Formula, Space group, System, Theory, Remark, Result
SrThF6, Fm-3m, -, optB86b-vdW, -, electron band mass 0.67 mₑ
KNaYScSe4, P2/m, -, PET-OMAD-S (machine-learned potential), -, enthalpy of formation -1.6 eV per atom
LuCo4Au, F-43m, -, MACE-MPA-0 (machine-learned potential), -, enthalpy of formation -0.2 eV per atom
Au2ZnGeTe2Se2, P1, -, DFT (r2SCAN), -, harmonic average of the effective mass of holes over crystal directions 0.525 mₑ
MgCuZn2O4, Pmm2, -, B1WC, -, calculated band gap 2.3 eV
Rb2VF4, I4/mmm, -, MACE-MPA-0+D3(BJ) (machine-learned potential), -, average volume per atom 18 Å³ per atom
ordered Hg0.2Zn0.8Te, I-4m2, +3.6% shear strain between [100] and [001], Stillinger-Weber (force field), -, strain energy Es 2.484 meV per atom; tangential stress 0.768 GPa
AgPbBr3, Pm, +1.2% biaxial strain in the (001) plane, DFT (r2SCAN), doubtful: two programs disagree under PBEsol, longest center-to-vertex distance in the Br coordination polyhedron 3.101 angstrom
MgB2SiO6, R-3, -, hybrid DFT (HSE06), -, calculated band gap 7.8 eV
PdAuNiSn, P3m1, -, hybrid DFT (HSE06), -, calculated band gap 0.0 eV
ordered BSi1.5Ge0.5P, C2, -, RPA@r2SCAN, -, enthalpy of formation -0.2 eV per atom
La3SnC, I4mm, -, DFT (PBEsol), -, theoretical density 6.600 g/cc; mean NN distance 2.591 angstrom; lattice parameter a 4.879 angstrom; unit-cell parameter c 11.57 angstrom; C-site bond length averaged over the 5 nearest neighbours 2.467 angstrom
Cd2HgSe2Te, P3m1, -, DFT (PBEsol), -, enthalpy of formation -0.4 eV per atom
Co2CdGe2, C2/m, -, PBEsol+DMFT, -, largest local d moment surviving at long times in the paramagnet 0.232 μ_B; maximum instantaneous local moment of a d shell 1.366 μ_B; quasiparticle mass renormalization 1.498
Zr2NiIn, P4/mmm, -, HISS, -, calculated band gap 0.0 eV
Sn2P2Te5, P-3m1, on the lattice of Ge2P2Te5, r2SCAN+rVV10, -, minimum optical phonon frequency ω_min at the Γ point (imaginary modes negative) -71.99 cm^-1